Computed values

We ran r2SCAN on polar orthorhombic (Pca21) Hf0.5Zr0.5O2 with Sr on 6.25% of the cation sites and W on 6.25% of the cation sites (stress-free, one Hf14Zr14Sr2W2O64 SQS, homogeneous ferroelectric reversal along the tetragonal-mediated path) (remark: the same calculation in r2SCAN+rVV10 missed its lab check; real films switch at far lower fields) and found that its intrinsic coercive field from the path's steepest slope (forward) is 4.8 MV/cm and its intrinsic coercive field from the path's steepest slope (backward) is 6.7 MV/cm. When cleavage along the (100) plane of InP (space group F-43m, #216) (cleavage between adjacent P and In planes spaced 1.48 Å apart) is calculated with r2SCAN+rVV10 on r2SCAN geometries (remark: not checked against measurements), the peak traction (in rigid separation, estimated at r2SCAN's peak opening) is 24.6 GPa. When a short-circuited TiC(001)/PbZr0.5Ti0.5O3(001)/TiC(001) heterostructure with PbZr0.5Ti0.5O3 in the tetragonal P4mm phase (17 cation planes thick, ending in PbO, ordered alloy, rock-salt TiC strained to fit the film, abrupt single-domain model) is calculated with PBEsol on r2SCAN+rVV10 geometries (remark: the same calculation in HSE06 missed its lab check; the electrode is strained by up to 7.7%; a band edge is near the Fermi level in r2SCAN+rVV10, so carriers may spill into the film), the electron barrier (interface that the polarization points away from) is 1.30 eV, the electron barrier (interface that the polarization points toward) is -0.01 eV, the hole barrier (interface that the polarization points away from) is 1.11 eV and the hole barrier (interface that the polarization points toward) is 2.43 eV. We ran HSE06 ΔSCF on r2SCAN+rVV10 geometries on an O atom (bonded to C, and to Ge of the surface) of intact adsorbed acetone on bare Ge(100), with buckled dimers (p(2×2)) (coverage 0.78 per nm²) (remark: not checked against measurements) and found that its core-level O 1s binding-energy shift (relative to O bonded to C in gaseous acetone) is -2.78 eV. We ran HSE06 on r2SCAN geometries on an O atom (bonded to 2 In and 2 Zn; 3.90 Å from the defect) at interstitial H (charge +1; as a hydroxyl; nearest metals Zn at 2.4 Å, Zn at 2.4 Å, Zn at 2.6 Å, Zn at 2.6 Å and In at 2.6 Å) in amorphous In-Zn oxide (In:Zn = 1:3) (remark: such values missed their lab check; a learned potential made the glass) and found that its quadrupole coupling C_Q of ¹⁷O is 0.42 MHz. When vacancy-assisted Re migration in ZrC (space group Fm-3m, #225) (occupying the Zr lattice site, associated with a missing Zr atom) is calculated with optB86b-vdW on r2SCAN geometries (remark: the same calculation in r2SCAN missed its lab check; a lower path may be missing), the activation energy of diffusion at a fixed vacancy concentration is 4.03 eV. We ran PBEsol on HfO2 (polar orthorhombic Pca2₁) doped with Cr on 12.5% of the cation sublattice and charge-balanced by vacancies on 3.12% of O sites (stress-free, one Hf28Cr4O62 SQS, homogeneous ferroelectric reversal along the tetragonal-mediated path) (remark: not checked against measurements; the tetragonal structure is distorted) and found that its switching barrier is 102.0 meV per formula unit, its energy of the reversed state relative to the start, with the dopants left in place is 42.5 meV per formula unit and its spontaneous polarization (half the charge switched along c) is 40.4 μC/cm². When an In atom (bonded to 5 O and 1 H; to 5 O without the defect; 1.93 Å from the defect) at an O vacancy holding one H (charge +1; as H on metal; the missing O was bonded to 1 In and 2 Ga; nearest metals Ga at 1.8 Å, In at 1.9 Å, Ga at 2.8 Å, Ga at 3.3 Å and Ga at 3.4 Å) in a-InGaZnO (In:Ga:Zn = 2:3:1) is calculated with HSE06 on r2SCAN geometries (remark: such values missed their lab check, which had only other elements; a learned potential made the glass), the quadrupole coupling C_Q of ¹¹⁵In is 146 MHz. When an O-vacancy defect near the Al2O3–4H-SiC(0001) interface (5.4 Å into the amorphous Al2O3 from interface 1, the Si face, (0001), of 4H-SiC against Al2O3, total charge +1, reaction: H in the O vacancy → the vacancy + H on a nearby anion) is calculated with HISS + transition-state theory with a kT/h prefactor (remark: one path at one site in one model; the products have a lower arrangement; not checked against measurements), the log10 of the zero-point-corrected reverse rate per second (at 125 °C) is -4.0 and the log10 of the zero-point-corrected reverse rate per second (at 400 °C) is 3.2. We ran r2SCAN on a Ga atom (with a share of the trapped electrons; neighbours O at 1.91, 1.96 and 1.99 Å; nearest metal Zn at 2.46 Å; 1.59 Å from the defect) at an O vacancy (charge 0; the missing O was bonded to 2 Ga and 1 Zn; nearest metals Ga at 1.6 Å, Zn at 1.8 Å, Ga at 2.3 Å, Ga at 2.5 Å and Zn at 3.4 Å) in amorphous oxide of Ga and Zn in the atomic ratio 2:1 (remark: such values missed their lab check; a learned potential made the glass) and found that its quadrupole coupling C_Q of ⁷¹Ga is -20.2 MHz and its field-gradient asymmetry η is 0.54. We ran r2SCAN on PBEsol geometries on carbon interstitial at an ⟨a⟩ edge dislocation with {10-10} glide plane in Zr (space group P63/mmc, #194) (1/3⟨11-20⟩(1-100) slip system, line direction ξ = [0001], 1 defect per 10.2 Å of line length) (remark: this method missed its lab check in other metals) and found that its binding energy to the dislocation (positive if they attract) is 0.16 eV. When the reaction Hf(Me2amd)* + F* + H(Me2amd)(g) → Hf(Me2amd)2* + HF(g) (Me2amd = N,N'-dimethylacetamidinate) at a top Hf atom (originally bonded to 6 F) on a-HfF4 (A = 1.39 nm² per surface cell) is calculated with ωB97M-V//r2SCAN+rVV10 (remark: not checked against measurements; a state may be metastable; one site of one small amorphous model), the reaction energy of the ligand's uptake is 0.55 eV. We ran r2SCAN+rVV10 on the reaction Si-H* + AlMe3 → Si-Me* + AlHMe2 (ligand's swap with surface hydrogen) on H-saturated Si(100)-2×1 (two H per dimer, one on each Si) (lateral cell size 1.18 nm²) and found that its length of the new Si-C bond in the product is 1.90 Å. We ran HISS on Ga on As's site near the interface of pseudomorphic Al0.25Ga0.75As on GaAs(001) (0.9 Å into the GaAs from interface 1, at a site bonded to 4 Ga) (remark: one site in one model; shallow levels aren't counted) and found that its stable charge with the Fermi level at the VBM of GaAs is 1 e and its stable charge with the Fermi level at the CBM of GaAs is -2 e. When an anatase TiO2 supercell of 16 formula units with 2 Ti replaced by Nd and 1 O vacancy (relaxed to zero stress, lowest-energy configuration sampled, SG P1) is calculated with r2SCAN+rVV10 (remark: not checked against measurements; the anatase cell is partly reconstructed; functionals give different space groups; 4f levels left out), the share of O in the conduction band edge is 0.05. When the Sn–Si complex (Sn_Hf–Si_Hf) in baddeleyite-type HfO2 (charge +1, spin 1/2, about C1 symmetry, nucleus: Hf with 7 O at 2.04 to 2.21 Å, 2.18 Å from the atom with the most spin) is calculated with PBEsol on HSE06 geometries (remark: the isotropic part lacks core polarization), the isotropic ¹⁷⁷Hf hyperfine coupling a is -14.5 MHz and the axial ¹⁷⁷Hf hyperfine coupling b (A∥ = a + 2b) is -0.71 MHz. When layered hexagonal (held flat) AlN with Be on 25% of the cation sites and Sn on 25% of the cation sites (stress-free, one quasi-random Al24Be12Sn12N48 cell) is calculated with LDA (remark: not checked against measurements), the lattice constant a is 3.248 Å and the lattice constant c is 4.541 Å. When the Sc–Fe complex (Sc_Ga–Fe_Ga) in hexagonal GaN (charge 0, spin 5/2, about C1 symmetry, nucleus: Ga with 4 N at 1.94 to 1.96 Å, 3.2 Å from the atom with the most spin) is calculated with r2SCAN on HSE06 geometries, the quadrupole coupling eQVzz/h of ⁶⁹Ga is -5.07 MHz and the net spin on the atom (in its Voronoi cell) is 0.012 electrons. When the reaction Ti(N(CH3)2)2Cl2* → Ti(CH3NCH2)(N(CH3)2)Cl2* + H* on Al-terminated γ-TiAl(110) precovered with 3.7 N(CH3)2 per nm² (lateral cell area: 1.37 nm²) is calculated with harmonic transition-state theory on rev-vdW-DF2 (remark: this method missed its lab check on clean surfaces' barriers; the program warned about an electronic state; no saddle was found on the path; may be too fast, as any rise to the separated fragments isn't counted), the log10 of the forward rate constant in s⁻¹ (200 °C) is -2.7, the log10 of the forward rate constant in s⁻¹ (300 °C) is 0.3, the log10 of the forward rate constant in s⁻¹ (400 °C) is 2.4 and the log10 of the reaction probability per collision from the gas (300 °C, if the layer doesn't block it) is -12.8. We ran PBE0-D3(BJ)/SMD//B3LYP-D4 on the S(O)2(OH)(OOH) + SiH2(OH)(SbH2) reaction yielding H2SO4 + SiH2(OH)(OSbH2) in water (1 M undissociated species in pure water, implicit solvent only) (remark: checked against only a few measurements) and found that its Gibbs energy of reaction at 25 °C is -423.1 kJ/mol. We ran HSE06 ΔSCF on r2SCAN geometries on the Se–F complex (Se_S–F_S) in 2H-MoS2 (2H polytype, at the measured lattice, charge +1, atom: Mo with 1 F at 2.21 Å, 4 S at 2.38 to 2.39 Å and 1 Se at 2.51 Å, 2.2 Å from the defect) (remark: such values missed their lab check, which had only other elements) and found that its core-level Mo 3d binding-energy shift (relative to the perfect crystal) is 0.65 eV. When the SiF3-CH2F cluster (modelling a low-k film, as deposited or after a plasma) undergoing H3O⁺-assisted hydrolysis of its Si-C bond in water (3 additional explicit H₂O, etchant at 1 mol L⁻¹, associative reaction path) is calculated with PBE0-D3(BJ)/SMD//B3LYP-D4 (remark: this method missed its lab check; probably too high, as the hydronium must stay beside the bond), the Gibbs energy barrier at 25 °C (largest rise from the reactants or any minimum reached first) is 164.2 kJ/mol and the log10 of the Eyring rate per bond in s⁻¹ (25 °C, 1 mol/L of etchant) is -16.0. We ran ωB97X-D3(BJ) on the protonolysis reaction RhCl(CO)2 + CH3C(O)OH → Rh(CH3C(O)O)(CO)2 + HCl in the gas phase and found that its reaction entropy at 298 K and 1 bar is -45.7 J/(mol K) and its zero-point contribution to the reaction enthalpy is -10.4 kJ/mol. We ran TASK on interstitial O near the interface of a-SiO2 on a-InGaZnO4 (interface model 2) (0.4 Å inside a-SiO2 from interface 2, coordinated by 2 O (q = +2) or by 1 Si and 2 Zn (q = -2)) (remark: one site in one model; shallow levels aren't counted; includes a wider rearrangement of the stack; the defect moves or rebonds away from this site) and found that its stable charge with the Fermi level at the VBM of amorphous InGaZnO4 is 1 e and its stable charge with the Fermi level at the CBM of amorphous InGaZnO4 is -2 e.